First-principles data

Formula	Case	Theory	Remark	Hafnium 4f7/2 core-electron binding energy shift (ΔCEBE) from the same level in the substrate [eV]	Initial-state Hf 4f7/2 chemical shift referenced to the substrate signal [eV]	Hf 4f7/2 final-state shift vs. the substrate line [eV]
amorphous HfO2 with 6.7 F per nm²	surface Hf atom (bonded to 2 O and 5 F; 1.9 Å below the adsorbate-free surface's top heavy atom) beside intact adsorbed HfCl4, coverage 0.84 per nm²	r2SCAN ΔSCF on r2SCAN+rVV10 geometries	its lab check passed, but had no case like this; one small patch, and a learned potential made the glass; the surface is metastable, as it has a lower form; a bond of the surface opens; less sure for a transition metal in a compound	1.63	1.18	0.45